First-principles data

1. the reaction CH3C(C)CH* → CH3C(C)C* + H* on Ir(111): rev-vdW-DF2 C-H distance in the transition state (breaking bond) 1.54 Å, magnitude of the transition state's imaginary frequency (rigid slab) 917 cm-1, net Bader charge on the adsorbate in the transition state -0.56 e, zero-point correction to the forward barrier -0.16 eV
2. CH₃C(N)NH(a) → CH₃C(N)N(a) + H(a) on the Co(0001) facet: optB88-vdW//rev-vdW-DF2 (remark: not checked against measurements) reaction energy (each species adsorbed separately) 0.07 eV
3. gas-phase reaction GeCl3(OCH2CF3) → GeCl3 + OCH2CF3: a collision-limit estimate on CCSD(T)//PBE0-D3(BJ) (remark: not checked against measurements) log10 of an upper bound on the high-pressure rate constant in s⁻¹ (200 °C) -21.0, log10 of an upper bound on the high-pressure rate constant in s⁻¹ (300 °C) -13.8, log10 of an upper bound on the high-pressure rate constant in s⁻¹ (400 °C) -8.7
4. [CrCl₅(H₂O)]²⁻ dissolved in water, octahedral quartet, three unpaired electrons: B3LYP-D4/C-PCM with no outer waters O-H bond length of the most positive H 0.974 Å, zero-point energy 80.2 kJ/mol, coordination number of Cr 6
5. clean TiN(100), reaction [C4H7O]* + Mo(NtBu)2(NMe2)2 → NMe2* + [C4H7O]Mo(NtBu)2(NMe2)* (Mo(NtBu)2(NMe2)2 = bis(tert-butylimido)bis(dimethylamido)molybdenum) at a full inhibitor layer of butanal (bound by butanal → C4H7O* + ½ H2; 5.6 per nm²), less one molecule per cell,, in-plane cell area 1.78 nm², pressure of the gas 10 Pa: transition-state theory on optB88-vdW//r²SCAN+rVV10 (remark: not checked against measurements; a product has no bond to the surface, and might desorb; an unconfirmed saddle; other bonds change too; with estimated vibrations) log10 of the net rate per site in s⁻¹, ignoring competing reactions (150 °C) -22.2, log10 of the net rate per site in s⁻¹, ignoring competing reactions (250 °C) -19.4, log10 of the net rate per site in s⁻¹, ignoring competing reactions (350 °C) -17.4
6. W (110), bare, HfCl4 adsorbed on a full inhibitor layer of trimethylamine (bound by NMe3 → C3H8N* + ½ H2; 3.4 per nm²), in-plane cell area 1.48 nm², pressure of the gas 10 Pa: transition-state theory on r²SCAN+rVV10 (remark: not checked against measurements; it binds more strongly between the inhibitors; rates may be too high at low temperature; with estimated vibrations) log10 of the equilibrium fractional coverage by the intact molecule, ignoring reactions (250 °C) -8.5
7. gas-phase dissociation MoCp(OH)⁺ → MoCp⁺ + OH: ωB97M-V//ωB97X-D3(BJ) (remark: not checked against measurements) dissociation energy at 0 K 4.90 eV
8. single carbon solute atom on a substitutional site 3.9 Å below the (100) surface of palladium, C displaced from the lattice site after relaxation: rev-vdW-DF2 (remark: this method missed its lab check on pure metals) substitution energy (C taken from gaseous CH4 minus 2 H2, Pd returned to solid Pd) 2.49 eV
9. one N atom filling a single Ni vacancy 4.3 Å beneath the Al-terminated (100) facet of NiAl, N displaced from the lattice site after relaxation: BEEF-vdW on rescaled rev-vdW-DF2 geometries (remark: the same calculation in rev-vdW-DF2 missed its lab check on pure metals; the clean slab may be magnetic) substitution energy (N taken from gaseous NH3 minus 3/2 H2, Ni returned to ferromagnetic solid Ni) 2.44 eV
10. tetragonal (P42/nmc) ZrO₂ co-doped with Al on 12.5% and Ge on 6.25% of the cation sites, with compensating vacancies on 3.12% of the O sites, fully relaxed Zr₂₆Al₄Ge₂O₆₂ supercell, one special quasi-random structure: r²SCAN+rVV10 (remark: not checked against measurements; the tetragonal cell is distorted, and is tetragonal only on average) mean optical permittivity 4.74
11. Ru (0001), bare, RuO4 adsorbed on a full inhibitor layer of acetylacetone (enol) (bound by Hacac → C5H7O2* + ½ H2; 2.5 per nm²), 1.57 nm² of surface per supercell: transition-state theory on rev-vdW-DF2//r²SCAN+rVV10 (remark: not checked against measurements; its electronic state is in doubt; with estimated vibrations) Arrhenius activation energy of molecular desorption (250 °C) 1.39 eV, log10 of the rate constant of molecular desorption in s⁻¹ (150 °C) 1.1, log10 of the rate constant of molecular desorption in s⁻¹ (250 °C) 4.3, log10 of the rate constant of molecular desorption in s⁻¹ (350 °C) 6.5
12. Si, substitutional Ga impurity adjacent to a substitutional Ga impurity, lowest-energy structure taken separately for each charge: r2SCAN lowest principal value of the elastic dipole (positive if it expands the crystal) (charge -1, Fermi level at the valence band top) -1.1 eV, middle principal value of the elastic dipole (positive if it expands the crystal) (charge -1, Fermi level at the valence band top) 6.1 eV, highest principal value of the elastic dipole (positive if it expands the crystal) (charge -1, Fermi level at the valence band top) 6.1 eV
13. α-quartz SiO₂ in P3₂21, Be on the Si site, total spin moment of 1 μB in the -1 charge state and 0 μB in the -2 charge state: DD-r²SCAN transition level above valence band (-1/-2) 5.23 eV, transition level below conduction band (-1/-2) 5.35 eV
14. acid dissociation [Ru(OH)₄(H₂O)₂] ⇌ [Ru(OH)₅(H₂O)]⁻ + H⁺ in water: PBE0-D3(BJ)/SMD//B3LYP-D4 with 12 explicit outer waters (remark: the same calculation in ωB97M-V/SMD missed its lab check; the method's mean absolute error on like measurements is 2.2 log units) pKa at 25 °C 7.0
15. HF on an initially clean (110) surface of RuAl, molecular adsorption, coverage 1.00 nm⁻²: vdW-DF2 (remark: the same calculation in r2SCAN+rVV10 missed its lab check; at best metastable, as a reacted form is lower in r2SCAN+rVV10) adsorption energy (negative if bound) -0.22 eV
16. the gas-phase dissociative ionization e⁻ + TiCl(NH2) → Ti(NH2)⁺ + Cl + 2 e⁻: CCSD(T)//ωB97X-D3(BJ) (remark: not checked against measurements) thermochemical threshold energy at 0 K 11.46 eV
17. reaction of ZrF₄ with HCOOH to form Zr(HCOO)F₃ and HF in the gas phase: transition-state theory with Eckart tunneling on ωB97M-V//ωB97X-D3(BJ) (remark: this method missed its lab check on rates; overstated, as the saddle lies below the reactants) log10 of the reaction probability per collision (100 °C, high-pressure limit) -3.4, log10 of the reaction probability per collision (200 °C, high-pressure limit) -3.6, log10 of the reaction probability per collision (300 °C, high-pressure limit) -3.8, log10 of the reaction probability per collision (400 °C, high-pressure limit) -3.9
18. V_O containing one H in amorphous In_3Ga_1Zn_1O_x: HSE06 (remark: a learned potential made the glass; not checked against measurements) standard deviation over sites of the reaction energy per H of filling the vacancy from H2 gas (charge 0 when empty and +1 when filled, Fermi level at the conduction band minimum) 0.42 eV, standard deviation over sites of the reaction energy per H of filling the vacancy from H2 gas (charge +2 when empty and +1 when filled, Fermi level at the conduction band minimum) 0.42 eV
19. amorphous SiO₂ containing one OH for every six silicon atoms (simulated as Si₃₆O₇₅H₆), one Ne atom, at the transition state in the bottleneck of one simulation cell, within a ring of 7 Si and 7 O, centered 2.1 Å from the nearest atom of the unperturbed glass, shortest contact Ne···O 2.34 Å: r²SCAN+rVV10 (remark: the glass is a bond-switching model) Bader charge of Ne -0.03 e, largest displacement of an atom of the glass 0.30 Å, strain energy of the glass 0.16 eV
20. Cl-substituted hydroxylated β-Ga₂O₃(010) (11.6 OH/nm² replaced, out of 5.8 terminal and 5.8 bridging OH/nm²), reaction OH(surface) + HCl(g) → Cl(surface) + H2O(g), periodic surface cell, 1.37 nm² in area: rev-vdW-DF2//r²SCAN+rVV10 (remark: not checked against measurements; a rebuilt layer, which a real surface needn't reach) mean reaction energy (from zero up to this coverage) -0.03 eV, mean reaction energy (from 8.7 per nm² up to this coverage) 0.30 eV
21. monoclinic intermetallic CuAl in C2/m, (310) facet, outer planes as cut: Al/Cu/Cu/Al2 at depths of 0.0/0.2/0.5/0.9 Å, axes: 12.1 × 4.1 × 6.9 Å: optB88-vdW//rev-vdW-DF2 (remark: not checked against measurements) surface energy (at mid-range chemical potentials) 1.48 J/m²
22. interstitial F in a-InGaZnO₄ at a reduced density of 5.24 g/cm³, E_F = E_CBM, μ = ½E(F₂): HSE06 (remark: a learned potential made the glass; not checked against measurements) standard deviation over sites of the formation energy (charge -1) 0.26 eV
23. a-In-Zn-O (In:Zn = 1:5) containing an H_i defect, 150-atom supercell, sample 1: DD-PBE0 (remark: a learned potential made the glass; not checked against measurements) transition level below conduction band (+1/-1, between each charge's most stable site, counting only the hydride at -1) -0.69 eV, transition level below conduction band (+1/-1, between each charge's most stable site) -0.39 eV
24. N₂H₄(a) → NH₂NH(a) + H(a) on the Ni(111) facet: rev-vdW-DF2 (remark: not checked against measurements) reaction energy (each species adsorbed separately) -0.51 eV